Computed values

Within BEEF-vdW, Ru2Co2Al7 (space group C2/m) is found to have a cell volume per atom of 14.2 Å3/atom.
BiS2 (space group C2/m) was studied in HSE06+D3, where its cell volume per atom equals 27.6 Å3/atom.